Task: estimate the PBE+D3(BJ) result for a 2D slab of tin ditelluride (SnTe2) (untwisted bilayer, Te over a subsurface Te site of the other layer) (remark: doubtful).
Answer: thickness d from the bottommost to the topmost atom 9.301 Å and vertical separation of the two layer centers 5.799 Å